Computed values

Compound, Symmetry, Functional, Calculated band gap [eV]
potassium trifluorostannate(II) (KSnF₃), R-3, PBEsol, 3.69
MgZn₄Se₄Te, Imm2, HSE06, 2.13